Simulation summary

We ran r²SCAN on Y2Zr2N3 [R-3m] and found that its bulk modulus is 144 GPa.
We ran HSE06+D3 on rock salt calcium sulphide [Fm-3m, No. 225] and found that its calculated smallest direct gap is 4.23 eV and its theoretical density is 2.72 g/cm3. In the lab, it shows a smallest direct gap of 5.34 eV (NaCl type, single crystal, 2 K, direct gap at X point) and a density of 2.6 g/cm³ (cubic).
We ran r²SCAN on Tl2Th2O5 [C2/m] and found that its magnetic moment is 0.00 Bohr magnetons per atom.
When cryolite-type Na3CuF6 [P21/c] is calculated with r²SCAN+U, the theoretical density is 3.43 g/cm3 and the formation energy with respect to competing phases is -63 meV per atom.
We ran r²SCAN on the (10-11) Al4Cu9Sr surface [R3c, No. 161] and found that its E_surf is 1.43 J m⁻².
When Pa2ThTe9 [P-1, No. 2] is calculated with optB86b-vdW, the heat of formation is -0.83 eV per atom.
When the (0 1 -1) Ta2In5La5Sr4O24 surface [P-1, No. 2] is calculated with r²SCAN, the E_surf is 1.11 J m⁻².
When ordered Hf0.5Ti0.5N [P4/mmm, No. 123] is calculated with r²SCAN, the elastic shear modulus is 182 GPa and the Young's modulus (Y) is 451 GPa.